{"compound": "KGaSe3", "space_group": "P1", "method": "HSE06", "theoretical band gap [eV]": 2.72}
{"compound": "AgPdBr5", "space_group": "#15", "method": "HSE06", "theoretical band gap [eV]": 0.20}
{"compound": "Sr3Bi2O", "space_group": "Cmcm", "method": "HSE06", "theoretical band gap [eV]": 0.00}
{"compound": "Ru(CO)3(BF4)2·3H2O", "space_group": "#148", "method": "r²SCAN+rVV10", "theoretical band gap [eV]": 4.90}